First-principles data

Formula & Symmetry & System & Theory & Remark & Magnetization M [μB per atom] \\
\hline
Cr2TiNbN4 & No. 10 & parallel spin configuration & BEEF-vdW & - & 0.4 \\
Hf5FeAg4 & No. 123 & - & MS-B86bl & - & 0.1 \\
Mn3Fe3PtCo & No. 99 & -0.75% biaxial strain parallel to (001) & r2SCAN meta-GGA & - & 2.4 \\
Sc2CoIn & P4/mmm & - & HSE06 hybrid DFT & doubtful & 0.3 \\
PuGa2 & No. 191 & - & r2SCAN meta-GGA & - & 1.9 \\
CrSCl & No. 59 & - & PBEsol+SOC & - & 1.0 \\
PbBi3Fe3TiO12 & No. 146 & - & r2SCAN meta-GGA & - & 0.8 \\
VMn2Si & No. 123 & - & WC & - & 0.2 \\